yttrium zirconium phosphide (YZr3P4) (Pm-3m, no. 221)
functional: a learned potential, quasi-harmonic to first order, on a structure that the potential relaxed and DFT didn't
mean linear thermal expansivity at 300 K calculated with a machine-learned force field (MLFF): 8.3 ×10⁻⁶ K⁻¹
MLIP-predicted mean CLTE, 300 K to 1000 K: 9.0 ×10⁻⁶ K⁻¹
Grüneisen parameter γ at 300 K (MLIP): 1.70
constant-volume temperature derivative of pressure at 300 K from a machine-learned force field: 3.28 MPa/K
MLIP-predicted coefficient of thermal expansion α_a at 300 K: 8.3 ×10⁻⁶ K⁻¹
b-axis CTE at 300 K (ML potential): 8.3 ×10⁻⁶ K⁻¹

Mn2Co3B4 (Immm)
functional: a learned potential, quasi-harmonic to first order, on a structure that the potential relaxed and DFT didn't
mean linear thermal expansivity at 300 K calculated with a machine-learned force field (MLFF): 8.3 ×10⁻⁶ K⁻¹
MLIP-predicted mean CLTE, 300 K to 1000 K: 9.9 ×10⁻⁶ K⁻¹
Grüneisen parameter γ at 300 K (MLIP): 1.27
constant-volume temperature derivative of pressure at 300 K from a machine-learned force field: 4.48 MPa/K
MLIP-predicted coefficient of thermal expansion α_a at 300 K: 4.3 ×10⁻⁶ K⁻¹
b-axis CTE at 300 K (ML potential): 9.2 ×10⁻⁶ K⁻¹